pristine surface of amorphous InGaZnO₄, Zr atom (in C9H17N2Zr; bonded to 2 N and 5 C, and to O of the surface) of reacted ZrCp(NMe2)3 (split into C9H17N2Zr (on O and Zn) and C2H6N (on Ga)), coverage 0.86 per nm² by r2SCAN ΔSCF on r2SCAN+rVV10 geometries (remark: not checked against measurements; one small patch, and a learned potential made the glass; other products may be lower; less sure for a transition metal in a compound) -> initial-state part of the Zr 3d5/2 shift (relative to Zr bonded to 3 N and 5 C in gaseous ZrCp(NMe2)3) 2.88 eV